First-principles data

| Compound | Functional | Energy from the start [eV] |
|---|---|---|
| Si: silicon with 3 O added and 1 Si removed, structure 23282b | PBEsol | 0.69 |